Calculated properties

1. MgPd₁₄Pt [P4/mmm]: DFT (r2SCAN) zz component of the Mg electric-field-gradient tensor in its principal axis system -0.24 ×10²¹ V/m², Mg quadrupolar asymmetry parameter η_Q 0.00, Mg quadrupolar coupling constant C_Q (absolute value) 1.14 MHz, maximum magnesium nuclear quadrupole resonance (NQR) frequency 0.342 MHz
2. C₁₁H₈Cl₂N₂OS [P-1]: r2SCAN+rVV10 zz component of the O electric-field-gradient tensor in its principal axis system -14.5 ×10²¹ V/m², O quadrupolar asymmetry parameter η_Q 0.16, O quadrupolar coupling constant C_Q (absolute value) 8.96 MHz, maximum oxygen nuclear quadrupole resonance (NQR) frequency 2.67 MHz, zz component of the S electric-field-gradient tensor in its principal axis system 16.7 ×10²¹ V/m², S quadrupolar asymmetry parameter η_Q 0.47
3. RbS₃Ta [P2₁/m]: r2SCAN+rVV10 zz component of the Rb electric-field-gradient tensor in its principal axis system 3.00 ×10²¹ V/m², Rb quadrupolar asymmetry parameter η_Q 0.11, Rb quadrupolar coupling constant C_Q (absolute value) 9.68 MHz, maximum rubidium nuclear quadrupole resonance (NQR) frequency 4.85 MHz, zz component of the Ta electric-field-gradient tensor in its principal axis system 10.9 ×10²¹ V/m², Ta quadrupolar asymmetry parameter η_Q 0.94
4. AuNi₃Zn₂ [P4/mmm]: DFT (r2SCAN) zz component of the Zn electric-field-gradient tensor in its principal axis system 0.37 ×10²¹ V/m², Zn quadrupolar asymmetry parameter η_Q 0.00, Zn quadrupolar coupling constant C_Q (absolute value) 1.10 MHz, maximum zinc nuclear quadrupole resonance (NQR) frequency 0.329 MHz
5. Li2Ca3BiO6 [C2/m]: DFT (r2SCAN) zz component of the Li electric-field-gradient tensor in its principal axis system 0.05 ×10²¹ V/m², Li quadrupolar asymmetry parameter η_Q 0.55, Li quadrupolar coupling constant C_Q (absolute value) 0.044 MHz, maximum lithium nuclear quadrupole resonance (NQR) frequency 0.023 MHz, zz component of the Bi electric-field-gradient tensor in its principal axis system -5.74 ×10²¹ V/m², Bi quadrupolar asymmetry parameter η_Q 0.57
6. AgBaF₄ [I4/mcm]: DFT (r2SCAN) zz component of the Ag electric-field-gradient tensor in its principal axis system -6.57 ×10²¹ V/m², Ag quadrupolar asymmetry parameter η_Q 0.33, zz component of the Ba electric-field-gradient tensor in its principal axis system 4.60 ×10²¹ V/m², Ba quadrupolar asymmetry parameter η_Q 0.00, Ba quadrupolar coupling constant C_Q (absolute value) 26.3 MHz, maximum barium nuclear quadrupole resonance (NQR) frequency 13.1 MHz
7. Cl₆CuNaTl [C2]: r2SCAN+U+rVV10 zz component of the Cu electric-field-gradient tensor in its principal axis system -17.8 ×10²¹ V/m², Cu quadrupolar asymmetry parameter η_Q 0.01, Cu quadrupolar coupling constant C_Q (absolute value) 94.5 MHz, maximum copper nuclear quadrupole resonance (NQR) frequency 47.2 MHz
8. La5Rh4Si10 [P4/mbm]: DFT (r2SCAN) zz component of the Rh electric-field-gradient tensor in its principal axis system -1.19 ×10²¹ V/m², Rh quadrupolar asymmetry parameter η_Q 0.74
9. Ga₂Ir₄Sr₃ [C2/m]: DFT (r2SCAN) zz component of the Ga electric-field-gradient tensor in its principal axis system 14.7 ×10²¹ V/m², Ga quadrupolar asymmetry parameter η_Q 0.26, Ga quadrupolar coupling constant C_Q (absolute value) 60.9 MHz, maximum gallium nuclear quadrupole resonance (NQR) frequency 30.8 MHz
10. Zr2TaSe6 [C2/m]: r2SCAN+rVV10 zz component of the Zr electric-field-gradient tensor in its principal axis system -3.54 ×10²¹ V/m², Zr quadrupolar asymmetry parameter η_Q 0.35, Zr quadrupolar coupling constant C_Q (absolute value) 15.1 MHz, maximum zirconium nuclear quadrupole resonance (NQR) frequency 4.42 MHz, zz component of the Ta electric-field-gradient tensor in its principal axis system -14.5 ×10²¹ V/m², Ta quadrupolar asymmetry parameter η_Q 0.61
11. Cd₃Cl₆Hg₃P₂ [P-3m1]: r2SCAN+rVV10 zz component of the P electric-field-gradient tensor in its principal axis system -0.67 ×10²¹ V/m², P quadrupolar asymmetry parameter η_Q 0.00, zz component of the Cl electric-field-gradient tensor in its principal axis system 7.52 ×10²¹ V/m², Cl quadrupolar asymmetry parameter η_Q 0.94, Cl quadrupolar coupling constant C_Q (absolute value) 14.9 MHz, maximum chlorine nuclear quadrupole resonance (NQR) frequency 8.45 MHz
12. Ag₂Cl₈RhTl [P2/m]: r2SCAN+rVV10 zz component of the Tl electric-field-gradient tensor in its principal axis system 19.9 ×10²¹ V/m², Tl quadrupolar asymmetry parameter η_Q 0.69, zz component of the Ag electric-field-gradient tensor in its principal axis system 5.47 ×10²¹ V/m², Ag quadrupolar asymmetry parameter η_Q 0.80, zz component of the Rh electric-field-gradient tensor in its principal axis system -6.73 ×10²¹ V/m², Rh quadrupolar asymmetry parameter η_Q 0.04
13. Ga₂MgRh₄Y [P4/mmm]: DFT (r2SCAN) zz component of the Y electric-field-gradient tensor in its principal axis system 0.91 ×10²¹ V/m², Y quadrupolar asymmetry parameter η_Q 0.00, zz component of the Mg electric-field-gradient tensor in its principal axis system 0.12 ×10²¹ V/m², Mg quadrupolar asymmetry parameter η_Q 0.00, Mg quadrupolar coupling constant C_Q (absolute value) 0.572 MHz, maximum magnesium nuclear quadrupole resonance (NQR) frequency 0.172 MHz
14. LaNiSi [P2₁3]: DFT (r2SCAN) zz component of the La electric-field-gradient tensor in its principal axis system -2.85 ×10²¹ V/m², La quadrupolar asymmetry parameter η_Q 0.00, La quadrupolar coupling constant C_Q (absolute value) 14.2 MHz, maximum lanthanum nuclear quadrupole resonance (NQR) frequency 3.04 MHz, zz component of the Ni electric-field-gradient tensor in its principal axis system 2.26 ×10²¹ V/m², Ni quadrupolar asymmetry parameter η_Q 0.00
15. C₂₆H₃₆N₂O₆P₂ [P-1]: r2SCAN+rVV10 zz component of the P electric-field-gradient tensor in its principal axis system -4.91 ×10²¹ V/m², P quadrupolar asymmetry parameter η_Q 0.83, zz component of the N electric-field-gradient tensor in its principal axis system -11.0 ×10²¹ V/m², N quadrupolar asymmetry parameter η_Q 0.10, N quadrupolar coupling constant C_Q (absolute value) 5.42 MHz, maximum nitrogen nuclear quadrupole resonance (NQR) frequency 4.21 MHz
16. GaMg₈Sn₂ [C2/m]: DFT (r2SCAN) zz component of the Ga electric-field-gradient tensor in its principal axis system -2.64 ×10²¹ V/m², Ga quadrupolar asymmetry parameter η_Q 0.86, Ga quadrupolar coupling constant C_Q (absolute value) 10.9 MHz, maximum gallium nuclear quadrupole resonance (NQR) frequency 6.09 MHz, zz component of the Sn electric-field-gradient tensor in its principal axis system 2.94 ×10²¹ V/m², Sn quadrupolar asymmetry parameter η_Q 0.41